First-principles data

Ca-doped m-Hf<sub>0.5</sub>Zr<sub>0.5</sub>O<sub>2</sub> (P21/c), 6.25 cat% Ca, with 3.12% compensating O vacancies (clamped to the polar phase's (001) plane at 0% biaxial strain, in its own lowest orientation, one quasi-random Hf15Zr15Ca2O62 cell) was studied in DFT-LDA (remark: not checked against measurements), where its shortest edge of the pseudocubic cell equals 5.002 Å, its middle edge of the pseudocubic cell equals 5.201 Å and its longest edge of the pseudocubic cell equals 5.246 Å.
Within scalar-relativistic ωB97M-V, an isolated pair of neutral Mo and Pb atoms (lowest electronic state found, head-on collision, by centre-of-mass energy) (remark: not checked against measurements) is found to have a distance of closest approach (at 300 eV) of 0.994 Å, a distance of closest approach (at 1000 eV) of 0.746 Å and a distance of closest approach (at 3000 eV) of 0.544 Å.
the reaction I2* → 2 I* on Al-terminated θ-CuAl2(001) was studied in harmonic transition-state theory on optB88-vdW//rev-vdW-DF2 (remark: the same calculation in rev-vdW-DF2 missed its lab check on barriers; the path may rise further; only an estimate, as no saddle converged; a reactant or product has no intact minimum), where its log10 of the backward rate constant in s⁻¹ (300 °C, per site at unit coverages) equals -3.1.
gaseous SnCl2I2 (name: dichlorodiiodotin) was studied in ωB97M-V//ωB97X-D3(BJ) (remark: not checked against measurements; probably a little low, as the bonds to iodine come out too short), where its vertical electron affinity equals 1.55 eV and its anion vertical detachment energy equals 3.42 eV.
Within B3LYP-D4/C-PCM, the Zn-O bond-breaking step in the etching of In, Ga, Zn or Sn oxide (e.g. IGZO or ITO, modeled by the Zn(OH)(H<sub>2</sub>O)<sub>2</sub>-OGa(OH)<sub>2</sub>(H<sub>2</sub>O) cluster) by aqueous HF<sub>2</sub>⁻ (3 further explicit waters, etchant at 1 mol/L, a path on which the metal first binds the new group) (remark: this method missed its lab check; the metal has fewer neighbors than in many solids, so may react far more easily than its film; the metal may hold too few waters; ωB97M-V's barriers on metals are below measured ones; forms with a further bridge, which can be much lower, were left out) is found to have a Gibbs energy rise at 25 °C (between the two points that set ωB97M-V's barrier) of 21.9 kJ/mol.
Within r2SCAN molecular dynamics, the recoil ejection of H from the surface of α-cristobalite SiO2(101) with 4.9 Si-CH3 per nm² (kick along the outward normal to the H atom, which has 1 H-C bond to the surface and is outermost, 1.63 nm² cell at 0 K) (remark: not checked against measurements; from the kinematics of one elastic head-on hit from behind, so not a sputtering threshold) is found to have a minimum He ion energy to give the threshold recoil of 7.88 eV, a minimum Ne ion energy to give the threshold recoil of 27.9 eV, a minimum Ar ion energy to give the threshold recoil of 52.7 eV, a minimum Kr ion energy to give the threshold recoil of 108 eV, a minimum Xe ion energy to give the threshold recoil of 167 eV and a minimum electron energy to give the threshold recoil of 2.32 keV.
Within RPBE, B at the Σ3(111)[1-10] symmetric tilt CTB of fcc Rh (1.33 solute atoms per nm²) (remark: the same calculation in r2SCAN missed its lab check; the solute's site lies off the boundary plane) is found to have a segregation energy from its most stable site in bulk Rh (negative if bound) (most stable site) of 0.00 eV.
the reaction Ru(Cp)* → Ru(cyclo[CCHCHCHCH])* + H* on Ru(10-15) was studied in RPBE//rev-vdW-DF2 (remark: this method puts whole depositions too far uphill), where its reaction energy (each species adsorbed separately) equals 0.25 eV.
Within r2SCAN+rVV10, one Cl2 molecule on free-standing monolayer h-BN with a four-atom hole (one N and its three neighbours) whose 6 rim atoms are replaced by O (in its physisorption well) is found to have a Cl-Cl bond length in the molecule of 1.985 Å, a largest displacement of an atom of the sheet of 0.07 Å and a net spin moment of 0.00 μB.
O on N's site next to a vacancy of Ga in wurtzite GaN in P63mc (charge +1, spin 3/2, about Cs symmetry, nucleus: Ga with 4 N at 1.93 to 1.95 Å, 1.93 Å from the atom with the most spin) was studied in HSE (remark: a state with opposed spins is lower; the ground state is unsure; the isotropic part lacks core polarization), where its isotropic ⁶⁹Ga hyperfine coupling a equals -33.5 MHz and its axial ⁶⁹Ga hyperfine coupling b (A∥ = a + 2b) equals 0.25 MHz.
H interstitial at the perfect screw dislocation in Si in Fd-3m, cubic (Burgers vector 1/2⟨110⟩, line along ⟨110⟩, core structure: glide set, reconstructed with a double period, one defect per 15.4 Å of line) was studied in r²SCAN (remark: this method missed its lab check), where its binding energy to the dislocation (positive if they attract, Fermi level 0.21 eV above the valence band) equals 0.82 eV and its binding energy to the dislocation (positive if they attract, Fermi level 0.57 eV above the valence band) equals 1.04 eV.
Within r2SCAN ΔSCF on r2SCAN+rVV10 geometries, a surface Ni atom (bonded to 6 Al and 4 Ni, and to C of the adsorbate; level with the adsorbate-free surface's top heavy atom; one of 2 alike) beside intact adsorbed Mo(CO)6 on pristine NiAl (110) facet (coverage 1.08 per nm²) (remark: its lab check passed, but had no case like this; at best metastable, as a reacted form is lower) is found to have a core-level Ni 2p3/2 binding energy (from the Fermi level, calibrated to one measured line) of 853.61 eV, a core-level Ni 2p3/2 binding-energy shift (relative to the substrate's own line) of 0.73 eV, an initial-state part of the Ni 2p3/2 shift (relative to the substrate's own line) of 0.72 eV and a final-state (screening) part of the Ni 2p3/2 shift (relative to the substrate's own line) of 0.01 eV.
Within HSE06 on r2SCAN+rVV10 geometries, Ge-doped layered hexagonal Al<sub>0.67</sub>Sc<sub>0.33</sub>N with charge-compensating cation vacancies (Ge on 18.8%, vacancies on 6.25% of cation sites), layers held flat (stress-free, one quasi-random Al20Sc16Ge9N48 cell) (remark: not checked against measurements) is found to have a highest filled level relative to the wurtzite phase's (aligned at the anions) of 0.24 eV and a lowest empty level relative to the wurtzite phase's (aligned at the anions) of 0.00 eV.
a shorted FeCAP made of (001)-oriented Pca21 ZrO<sub>2</sub> and Cu(111) electrodes (8 cation planes thick, fcc Cu strained to fit the film, abrupt single-domain model, polarization counted from cubic fluorite) was studied in LDA on r2SCAN+rVV10 geometries (remark: the same calculation in r2SCAN+rVV10 missed its lab check; includes any change in the interface's bonding), where its change in the electron barrier on polarization switching (pointing away from the electrode minus toward it) equals -0.27 eV.
Within HSE06-D3(BJ)//r2SCAN+rVV10, the reaction HfBr* + F* + SiBr4(g) → HfBr2* + SiFBr3(g) at the added Hf atom (originally bonded to 6 F) on HfF<sub>4</sub>(100) surface with one added formula unit of HfF<sub>4</sub> (1.52 nm² cell) (remark: not checked against measurements) is found to have a reaction energy of the ligand's uptake of -0.33 eV.
Within BEEF-vdW on rev-vdW-DF2 geometries, an ordered monolayer of the phosphonic acid C11H25O3P (R-PO(OH)2 → RPO3H* + ½ H2, R = undecyl) on bare Mo(110) (3.58 molecules per nm², 1 per cell) (remark: not checked against measurements) is found to have a reaction energy per molecule (from the uncoated surface and the gas, negative if favourable) of -2.69 eV and a work function of the uncoated surface of 4.79 eV.
the gas-phase ion-pair formation e⁻ + W(OMe)4 → W(OMe)3⁺ + OCH3⁻ + e⁻ was studied in r2SCAN-D4//ωB97X-D3(BJ) (remark: not checked against measurements), where its thermochemical threshold energy at 0 K equals 8.12 eV.
Within B2GP-PLYP-D3(BJ)//ωB97X-D3(BJ), the gas-phase dissociative electron attachment e⁻ + SiCl2(NMe2)2 → SiCl(NMe2)2⁻ + Cl (remark: not checked against measurements) is found to have a thermochemical threshold energy at 0 K of 3.33 eV.
Within r²SCAN, rock-salt Al<sub>0.75</sub>Sc<sub>0.25</sub>N doped with 33.3 at.% Ga (cation basis) (stress-free, one quasi-random Al20Ga16Sc12N48 cell) (remark: the same calculation in HSE06 missed its lab check) is found to have a calculated band gap (counting any defect levels) of 2.5 eV.
Within ωB97M-V//ωB97X-D3(BJ), the reaction HfOI⁺(g) → HfI⁺(g) + O(g) (remark: not checked against measurements; spin-contaminated) is found to have a dissociation energy at 0 K of 6.85 eV.
O* on W(110) (1.8 O atoms/nm², most stable site) was studied in rev-vdW-DF2, where its vibrational frequency of O in the fixed host (lowest of three modes) equals 334 cm⁻¹, its vibrational frequency of O in the fixed host (middle of three modes) equals 360 cm⁻¹ and its vibrational frequency of O in the fixed host (highest of three modes) equals 513 cm⁻¹.
gaseous YMeCl2 (name: dichloro(methyl)yttrium) was studied in binary-encounter-Bethe (BEB) theory on Hartree-Fock orbitals with an ωB97M-V threshold (remark: not checked against measurements; Hartree-Fock's electronic state may differ from DFT's), where its electron-impact ionization rate coefficient (Maxwellian electrons, kT = 2 eV) equals 3.3e-16 m³/s, its electron-impact ionization rate coefficient (Maxwellian electrons, kT = 3 eV) equals 2.9e-15 m³/s, its electron-impact ionization rate coefficient (Maxwellian electrons, kT = 5 eV) equals 1.9e-14 m³/s and its electron-impact ionization rate coefficient (Maxwellian electrons, kT = 10 eV) equals 1e-13 m³/s.
A Hf atom (in C9H17HfN2O3; bonded to 2 N and 3 C, and to 2 O of the surface) of the adsorbed product of the step O-Hf(C5H5)(NMe2)2* + O3 → O-Hf(NMe2)2(C5H5O3)* (earlier: HfCp(NMe2)3 binds at O-H and loses NMe2 as HNMe2) on hydroxylated monoclinic HfO<sub>2</sub> (-111) facet with 2.3 terminal OH and 2.3 μ-OH groups per nm² (coverage 0.76 per nm²) was studied in HSE06 ΔSCF on r2SCAN+rVV10 geometries (remark: its lab check passed, but had no case like this; its calibration, in a metal, may not carry over; the product may have lower forms; less sure for a transition metal in a compound), where its core-level Hf 4f7/2 binding energy (from the vacuum level of the adsorbate-free surface, calibrated to one measured line) equals 20.75 eV.
Within LAK on r2SCAN geometries, an O atom (of a hydroxyl; neighbours Ga at 1.90 Å (which has 4 O), Ga at 1.97 Å (6 O); H at 1.021 Å; 1.02 Å from the defect) at interstitial H (charge -1; as a hydroxyl; nearest metals Ga at 2.4 Å, Ga at 2.5 Å, Zn at 2.5 Å, Zn at 2.7 Å and In at 2.9 Å) in underdense amorphous InGaZnO<sub>4</sub> of density 5.53 g/cm³ (remark: such values missed their lab check; a learned potential made the glass; metals trap two of the electrons, and in HSE06 such forms are almost never as stable as charge +1; includes a lasting rearrangement of the glass) is found to have a quadrupole coupling C_Q of ¹⁷O of 6.87 MHz and a field-gradient asymmetry η of 0.20.
IrF<sub>3</sub> → IrF<sub>2</sub> + F (gas phase) was studied in r2SCAN-D4//ωB97X-D3(BJ) (remark: not checked against measurements), where its bond dissociation energy at 0 K equals 3.64 eV.
a free-standing (001) film of 5 cation layers cut from anatase (I41/amd) TiO2 (bare) was studied in r2SCAN+rVV10 (remark: not checked against measurements), where its spacing between cation layers 1 and 2 (counted from the surface, mean of both faces) equals 2.317 Å and its spacing between cation layers 2 and 3 (counted from the surface, mean of both faces) equals 2.393 Å.
Within ωB97X-D3(BJ), the transition state for the oxidative addition reaction MoCl<sub>4</sub> + SiH<sub>4</sub> → MoH(SiH<sub>3</sub>)Cl<sub>4</sub> in the gas phase (singlet path) is found to have a Si-H distance (breaking bond) of 1.88 Å, a Si-H Mayer bond order (breaking bond) of 0.21, a Mo-Si distance (forming bond) of 2.53 Å, a Mo-Si Mayer bond order (forming bond) of 0.80, a Mo-H distance (forming bond) of 1.67 Å and a Mo-H Mayer bond order (forming bond) of 0.69.
A Ta<sub>In</sub> center in zinc blende InAs in F-43m, cubic (charge +2) was studied in GGA-PBEsol (remark: from a small supercell, whose images affect the defect strongly; the host's gap nearly or wholly closes in this functional), where its on-site force constant of Ta (in any direction) equals 16.0 eV/Å².
an adlayer of iPr-dad on Co/Si-terminated CoSi2(110) (1.62 nm² cell, iPr-dad: 1,4-diisopropyl-1,4-diazabutadiene) was studied in rev-vdW-DF2, where its work function (0.6 per nm²) equals 4.16 eV, its mean Bader charge per adsorbate (0.6 per nm²) equals -1.41 e, its work function (1.2 per nm²) equals 3.57 eV, its mean Bader charge per adsorbate (1.2 per nm²) equals -1.83 e, its work function (1.9 per nm²) equals 3.12 eV and its mean Bader charge per adsorbate (1.9 per nm²) equals -1.37 e.
Within ωB97M-V//ωB97X-D3(BJ), the gas-phase ion-pair formation e⁻ + MgCl(OSiMe3) → Mg(OSiMe3)⁺ (rearranged) + Cl⁻ + e⁻ (remark: not checked against measurements) is found to have a thermochemical threshold energy at 0 K of 8.21 eV.
Within PBEsol on r2SCAN geometries, vacancy-assisted Cu migration in HfC in Fm-3m, cubic (on C's site, paired with a vacancy of C, rich limits set by the pure elements or spontaneous vacancies, ignoring other compounds) (remark: the same calculation in r2SCAN missed its lab check; diffusion in real samples may be far faster) is found to have an activation energy of diffusion with equilibrium vacancies (Hf-rich) of 3.19 eV and an activation energy of diffusion with equilibrium vacancies (C-rich) of 4.41 eV.
The reaction MoO2Cl2 → MoO2Cl* + Cl* on clean (111) surface of platinum (1.07 nm² cell) was studied in rev-vdW-DF2//r2SCAN+rVV10 (remark: not checked against measurements; its electronic state is in doubt), where its reaction energy (from the separated reactants to the adsorbed products) equals -1.33 eV.